We ran HSE06 on r²SCAN geometries on an O atom (bonded to 2 Ga and 1 Zn; 3.87 Å from the defect) at an O vacancy (charge 0; the missing O was bonded to 2 In and 1 Zn; nearest metals Zn at 1.7 Å, In at 1.8 Å, In at 2.3 Å, Ga at 3.2 Å and Ga at 3.2 Å) in non-crystalline InGaZnO4 formed by cooling at 270 kelvin per picosecond (remark: such values missed their lab check; a learned potential made the glass) and found that its quadrupole coupling C_Q of ¹⁷O is 5.89 MHz.
When an O atom (bonded to 3 In; to 4 In without the defect; 3.33 Å from the defect) at an O vacancy holding one H (charge -1; as H on metal; the missing O was bonded to 3 In; nearest metals In at 2.1 Å, In at 2.2 Å, In at 2.3 Å, In at 2.6 Å and In at 3.6 Å) in amorphous indium gallium zinc oxide with an atomic ratio of In:Ga:Zn = 10:1:1 is calculated with HSE06 on r²SCAN geometries (remark: such values missed their lab check; a learned potential made the glass; it may ionize in a larger cell; metals trap two of the electrons, and in HSE06 such forms are almost never as stable as charge +1), the quadrupole coupling C_Q of ¹⁷O is 3.88 MHz.
When an O atom (bonded to 1 In and 2 Ga at 1.86 to 2.16 Å) in amorphous indium gallium zinc oxide with an atomic ratio of In:Ga:Zn = 2:2:1 (defect-free, melt-quenched sample 4) is calculated with LAK on r²SCAN geometries (remark: such values missed their lab check; a learned potential made the glass), the quadrupole coupling C_Q of ¹⁷O is 4.61 MHz.
We ran LAK on r²SCAN geometries on an O atom (bonded to 1 Ga and 3 Zn at 1.91 to 2.03 Å) in non-crystalline Ga-Zn oxide of metal composition Ga:Zn = 1:5 (defect-free, melt-quenched sample 1) (remark: such values missed their lab check; a learned potential made the glass) and found that its quadrupole coupling C_Q of ¹⁷O is -1.73 MHz.
When an O atom (bonded to 1 In and 3 Ga; 2.46 Å from the defect) at interstitial H (charge +1; as a hydroxyl; nearest metals Ga at 2.4 Å, Ga at 2.5 Å, Ga at 2.8 Å, Ga at 2.8 Å and In at 3.2 Å) in amorphous In-Ga-Zn oxide (In:Ga:Zn = 2:3:1) is calculated with LAK on r²SCAN geometries (remark: such values missed their lab check; a learned potential made the glass), the quadrupole coupling C_Q of ¹⁷O is 2.33 MHz.
We ran HSE06 on r²SCAN geometries on an O atom (neighbours Ga at 1.88 Å (which has 4 O), In at 2.09 Å (6 O), In at 2.16 Å (5 O); 2.43 Å from the defect) at interstitial H (charge -1; as H on metal; nearest metals Ga at 1.6 Å, Ga at 2.4 Å, In at 2.4 Å, Zn at 2.5 Å and Zn at 3.2 Å) in amorphous In-Ga-Zn oxide (In:Ga:Zn = 1:1:2) (remark: such values missed their lab check; a learned potential made the glass; usually not the lowest form at this charge) and found that its quadrupole coupling C_Q of ¹⁷O is 3.51 MHz and its field-gradient asymmetry η is 0.43.
When an O atom (of a hydroxyl; neighbours In at 2.13 Å (which has 5 O), In at 2.16 Å (6 O); H at 0.973 Å; 0.97 Å from the defect) at interstitial H (charge +1; as a hydroxyl; nearest metals In at 2.6 Å, In at 2.7 Å, Ga at 2.9 Å, In at 3.0 Å and Ga at 3.1 Å) in amorphous indium gallium zinc oxide with an atomic ratio of In:Ga:Zn = 3:1:2 is calculated with LAK on r²SCAN geometries (remark: such values missed their lab check; a learned potential made the glass), the quadrupole coupling C_Q of ¹⁷O is -6.52 MHz and the field-gradient asymmetry η is 0.47.
We ran HSE06 on r²SCAN geometries on an O atom (bonded to 2 In and 2 Zn; 3.00 Å from the defect) at an O vacancy (charge +2; the missing O was bonded to 3 In and 1 Zn; nearest metals In at 2.3 Å, In at 2.3 Å, Zn at 2.6 Å, In at 2.6 Å and In at 3.7 Å) in amorphous indium gallium zinc oxide with an atomic ratio of In:Ga:Zn = 5:1:3 (remark: such values missed their lab check; a learned potential made the glass) and found that its quadrupole coupling C_Q of ¹⁷O is -2.88 MHz.
When an O atom (bonded to 2 Ga and 1 Zn; 2.76 Å from the defect) (the higher in coupling of 2 such) at an O vacancy (charge 0; the missing O was bonded to 2 Ga and 2 Zn; nearest metals Ga at 1.4 Å, Ga at 1.6 Å, Zn at 2.1 Å, Zn at 2.6 Å and Ga at 3.4 Å) in non-crystalline Ga-Zn oxide of metal composition Ga:Zn = 2:1 is calculated with LAK on r²SCAN geometries (remark: such values missed their lab check; a learned potential made the glass), the quadrupole coupling C_Q of ¹⁷O is 5.96 MHz.